Simulation summary

Calculations on the molybdenum–technetium neutral-atom pair in isolation (lowest-energy electronic solution found, head-on encounter, energy as ECM) with scalar-relativistic ωB97M-V (remark: not checked against measurements) yield a distance of closest approach r0 at E = 1000 eV of 0.675 Å and a distance of closest approach r0 at E = 3000 eV of 0.4783 Å.
With r2SCAN meta-GGA, we obtain for a Mg interstitial defect in zinc-blende Ge0.5Si0.5 (#216) a Bader charge on Mg for defect charge state q = +2 of 1.64 e.
Calculations on an O atom (bonded to 1 Ga and 2 Zn; 2.72 Å from the defect) at interstitial H (charge -1; as H on metal; nearest metals Zn at 1.6 Å, Zn at 2.0 Å, Zn at 2.5 Å, Zn at 2.7 Å and Zn at 3.1 Å) in amorphous oxide with a metal composition of In:Ga:Zn = 1:1:4 with HSE06 on r2SCAN geometries (remark: such values missed their lab check; a learned potential made the glass; usually not the lowest form at this charge; the sign means little, as η is near 1) yield a NQCC C_Q for ¹⁷O of 3.62 MHz.
Calculations on F_O in a-In2O3 (charge -1, as a fluoride ion, with two electrons trapped near it, with F bonded to In at 2.22 Å, In at 2.35 Å, In at 2.39 Å, In at 2.58 Å) with r2SCAN meta-GGA (remark: a learned potential made the glass; the ion has left its site, so it's more like an interstitial near a neutral vacancy; in a larger cell the conduction band may take its electrons) yield a harmonic frequency of the defect's highest localized mode with the host clamped of 312 1/cm and a Bader partial charge on that fluorine of -0.81 e.
With DD-PBE0 on HSE06 geometries, we obtain for the Si–F complex (Si_Ga–F_i) in InGaZnO4 (IGZO) (#10) (Ga and Zn ordered in rows, charge +1, spin 1/2, about C1 symmetry, nucleus: Ga with 5 O at 1.87 to 2.13 Å, 3.58 Å from the atom with the most spin) (remark: a lower, rearranged state exists; the isotropic part lacks core polarization) an A_iso(⁶⁹Ga) of -28.8 MHz and a ⁶⁹Ga anisotropic hyperfine parameter b (A∥ = a + 2b) of 3.25 MHz.
With r2SCAN+rVV10, we obtain for the etch step (*O)3Zr(OH) + HCl(g) → (*O)3ZrCl + H2O(g) (HCl replacing OH; Zr in place of the reacting Si atom) on (101)-oriented α-cristobalite SiO2 with 4.9 single surface silanol groups per square nanometer (supercell cross-section 1.63 nm²) (remark: the saddle covers only a later part of the step; the saddle may be that of another motion) a zero-point correction to the activation barrier (from the start of the path) of -0.03 eV and a ZPE correction to the transition-state energy relative to the separated reactants of 0.15 eV.
Calculations on the reaction Ru(C2H5)Cp(CO)* → Ru(C2H5)(Cp)* + CO* on Ru(0001) with harmonic transition-state theory on rev-vdW-DF2 (remark: this method missed its lab check on barriers) yield a log₁₀ of the forward rate constant kf (s⁻¹) at 200 °C of 11.7, a log₁₀ of the forward rate constant kf (s⁻¹) at 300 °C of 12.0, a log₁₀ of the forward rate constant kf (s⁻¹) at 400 °C of 12.3 and a log10 of the reverse reaction rate per site in s⁻¹ at unit coverages and 300 °C of 9.3.
Calculations on Cl_Si in TiSi2(111) (C54 phase, Si termination, depth 0.6 Å) (chlorine atom shifts off its nominal site on relaxing, crystal axes a < b < c) with BEEF-vdW on rescaled rev-vdW-DF2 geometries (remark: the same calculation in rev-vdW-DF2 missed its lab check on pure metals; the clean surface is partly reconstructed) yield a substitution energy of Cl for Si (Cl referenced to gas-phase HCl minus ½ H2, Si to solid Si) of -0.59 eV and a seg. energy (ref. like site at depth 4.4 Å, negative favors this site) of -2.98 eV.
With r2SCAN with semicore states, we obtain for a Ga atom (bonded to 4 O at 1.82 to 1.93 Å) (the lower in coupling of 2 such) in amorphous Ga-Zn-O with Ga:Zn = 2:1 (pristine structure from quench run 2) (remark: such values missed their lab check; a learned potential made the glass) a gallium-71 quadrupolar coupling C_Q of 24.9 MHz.
Calculations on the reaction SrI2(g) → SrI(g) + I(g) with r2SCAN-D4//ωB97X-D3(BJ) (remark: not checked against measurements) yield a BDE at 0 K of 3.70 eV.
With harmonic transition-state theory on rev-vdW-DF2, we obtain for the loss of one H atom from a ligand of adsorbed Cu(acac)2 yielding Cu(CH3C(O)CHC(CH2)O)(acac)* and H* on Cu(111) (acac: acetylacetonate) (remark: this method missed its lab check on barriers) a log₁₀ of the forward rate constant kf (s⁻¹) at 200 °C of 2.1, a log₁₀ of the forward rate constant kf (s⁻¹) at 300 °C of 3.9, a log₁₀ of the forward rate constant kf (s⁻¹) at 400 °C of 5.1, a log10 of the reverse reaction rate per site in s⁻¹ at unit coverages and 300 °C of 5.1 and a base-10 logarithm of the reactive sticking coefficient at 300 °C of -0.7.
With r2SCAN+rVV10, we obtain for AlMe2Cl adsorbed on GaN(0001), with H on three in four of the top Ga atoms (undissociated, 0.95 molecules/nm²) (remark: the slab has an unscreened polarization field; a bond of the surface opens) a min. d(Cl–Ga), adsorbate Cl to surface Ga of 2.40 Å, a min. d(C–Ga), adsorbate C to surface Ga of 2.25 Å, a min. d(Al–H), adsorbate Al to surface H of 1.70 Å, a maximum change in Al–Cl bond length upon adsorption of 0.116 Å, a maximum change in Al–C bond length upon adsorption of 0.075 Å and a maximum change in C–H bond length upon adsorption of 0.012 Å.